DFT results

Calculations on ordered Sr0.5Ca0.5F2 [No. 123] with PET-OMAD-S (machine-learned potential) yield a ΔE_mix vs. Fm-3m CaF2 and Fm-3m SrF2 of 13.73 meV per atom.